crystal & system & theory & remark & result \\
\hline
a-Si33.33O66.67 & Si-site Re (Re_Si), averaged over sites & hybrid DFT (HSE06) & this method failed its lab check; a learned potential made the glass; HSE06 spreads holes too much in silica & effective electron–electron correlation energy U (charge state +1) 2.40 eV; effective electron–electron correlation energy U (charge state 0) 1.96 eV \\
a-In40O60 & interstitial Ni atom (Ni_i), averaged over sites & hybrid DFT (HSE06) & this method failed its lab check; a learned potential made the glass; only 1 of 6 sites gave a value & effective electron–electron correlation energy U (charge state +1) 0.28 eV \\